Within optPBE-vdW, triclinic BiSb₅O₈S [P1] (remark: doubtful: the cell and its end members may not have kept one structure) is found to have an energy of mixing from Bi6O8S and Sb6O8S in the R-3 structure of -4.603 meV/atom.